Computed values

crystal; space group; case; functional; result
Sn9Ge3Si8; C2; -; PET-OMat-S (machine-learned potential); incompressibility 52 GPa
TiPdSi; Pnma; Pt substituting for Pd, 1 in 8; r2SCAN; "unit cell dimension a 6.338 Å; lattice constant b 3.770 Å; cell parameter along the c axis 7.382 Å; mean distance between the dopant and its 12 nearest neighbours 2.748 Å; relative change in volume per atom 0.013 %"